DFT (LDA) gives SnSe$_{3}$ [P4/mmm] (remark: doubtful) a lowest optical phonon frequency at Γ (imaginary shown as negative) of 56.73 cm^-1.

r2SCAN-L predicts that NiAuO$_{2}$ [P6$_{3}$/mmc] (at the lattice parameters of AuRhO$_{2}$) has a D(E) averaged from about 0.2 eV below to about 0.2 eV above E$_{F}$ of 0.469 states/eV per atom, a degree of spin polarisation around E$_{F}$ of 93.14 % and a maximum atom-resolved spin moment of 1.068 μB.

r2SCAN+rVV10 predicts that CaNbO3 [I4/mcm] (remark: doubtful: it includes the strain energy of another functional's geometry) has a formation energy per atom of -3.0 eV per atom.

DFT-r2SCAN predicts that Sn$_{3}$HgTe$_{3}$Se [Amm2] (remark: without LO-TO splitting) has a highest Γ-point phonon frequency of 144 cm^-1.

Experiment gives Al2S3 (P61) a formation enthalpy of -172.9 kcal/mol (298 K, combustion microbomb calorimetry). DFT-HSE06 predicts that Al$_{2}$S$_{3}$ [Cc] has a formation energy per atom of -1.2 eV per atom.

rVV10 predicts that Au$_{3}$Cr [Pm$\bar{3}$m] has a lowest optical phonon frequency at Γ (imaginary shown as negative) of 75.03 cm^-1.

DFT-HSE06 gives Cu2GaBS4 [I-4] (+4.5% uniaxial strain along [100], other dimensions held) a lowest optical phonon frequency at Γ (imaginary shown as negative) of 75.47 cm^-1.

DFT-PBEsol predicts that ordered Ga$_{0.75}$Al$_{0.25}$P [P3m1] has a formation energy per atom of -0.4 eV per atom.

MACE-MPA-0 (machine-learned potential) gives AlRhIrTa [R3m] an atomic volume of 15 Å³/atom.

BLYP predicts that PbGaIO$_{6}$ [P312] has an atomic volume of 15 Å³/atom.

MACE-MPA-0+D3(BJ) (machine-learned potential) gives ThNI [P4/nmm] an atomic volume of 26 Å³/atom.

DFT-HSE06 predicts that CdLiAgSiS$_{4}$ [I$\bar{4}$] has a calculated band-gap energy of 2.8 eV.

DFT-HSE06 predicts that MgZn4SSe4 [I-4m2] has a unit cell dimension a of 4.021 Å, a c lattice constant of 28.56 Å, a calculated density of 4.558 g/cm3, a mean nearest-neighbour distance of 2.451 Å, a shortest Se nearest-neighbour distance of 2.465 Å and a longest Se bond length in the first coordination shell of 2.552 Å.

DFT-HSE06 gives AlMnAgTe$_{3}$ [P1] a magnetic moment per atom of 0.0 Bohr magnetons per atom.

BEEF-vdW gives AlIrHfSr [F$\bar{4}$3m] a hole effective mass (harmonic mean over directions) of 0.334 mₑ, a Hill-averaged shear modulus G$_{H}$ of 26.58 GPa, an aggregate Young's modulus Y (VRH) of 73.63 GPa, a single-crystal elastic constant C11 of 158.0 GPa and a single-crystal elastic constant C12 of 81.53 GPa.

DFT-r2SCAN gives SnTiZn$_{2}$O$_{6}$ [R3] (at the lattice parameters of Zn$_{2}$HfSnO$_{6}$) a calculated direct band gap of 3.130 eV.

PET-OMat-S (machine-learned potential) gives orthorhombic BaSi$_{2}$ [Pnma] ([001] axis strained uniaxially by +0.5%) a strain energy of 0.096 meV/atom and a uniaxial normal stress (compression negative) of 0.210 GPa.

DFT-HSE06 gives Ga$_{3}$SbNAs$_{3}$ [Amm2] a calculated band-gap energy of 0.0 eV.

DFT-r2SCAN predicts that AgScO$_{2}$ [P6$_{3}$/mmc] (at p = 16 GPa) (remark: without LO-TO splitting) has a highest Γ-point phonon frequency of 757 cm^-1.

DFT-HSE06 gives Ba5Bi2OSe [P4/mmm] a calculated band-gap energy of 1.0 eV.

WC predicts that Hf$_{2}$Ca$_{3}$O$_{7}$ [I4/mmm] has a formation energy per atom of -3.4 eV per atom.

DFT-PBEsol predicts that CdB$_{2}$PbO$_{6}$ [R$\bar{3}$] (ε$_{biax}$ = +2.4% in the (10$\bar{1}$0) plane) has an ε(0) of 12.

r2SCAN-L predicts that TaSi [Pnma] has a formation energy per atom of -0.3 eV per atom.

DFT-PBEsol predicts that BaSrF2 [R-3m] has a K$_{0}$ of 37 GPa.

DFT-r2SCAN gives AlCuIrNb [F$\bar{4}$3m] (remark: without LO-TO splitting) a highest Γ-point phonon frequency of 284 cm^-1.

vdW-DF-C09 predicts that Ti$_{3}$Ge [Pm$\bar{3}$m] (remark: doubtful: it includes the strain energy of another functional's geometry) has a formation energy per atom of -0.4 eV per atom.

DFT-PBEsol gives ordered ZnS$_{0.25}$Se$_{0.25}$Te$_{0.5}$ [Cm] ([010] axis strained uniaxially by +1.5%) a strain energy of 1.204 meV/atom and a uniaxial normal stress (compression negative) of 1.053 GPa.

rVV10 gives HRhS2 [Pmn21] (+1% biaxial strain in the (010) plane) an atomic volume of 16 Å³/atom.

r2SCAN+rVV10 gives SnS$_{2}$ [R$\bar{3}$m] (remark: doubtful: it includes the strain energy of another functional's geometry) a total energy relative to the octahedrally coordinated 1T polytype of 0.18 meV/atom.

HSE12s+SOC predicts that GaTiCa [P4/nmm] has a D(E) averaged from about 0.2 eV below to about 0.2 eV above E$_{F}$ of 0.384 states/eV per atom.

GFN1-xTB (tight binding) predicts that Si$_{2}$Ge$_{3}$C [Imm2] (ε$_{biax}$ = -0.5% in the (001) plane) (remark: without LO-TO splitting) has a highest Γ-point phonon frequency of 502 cm^-1.

rVV10 predicts that YGaH6 [R-3m] has a lowest optical phonon frequency at Γ (imaginary shown as negative) of -473.4 cm^-1.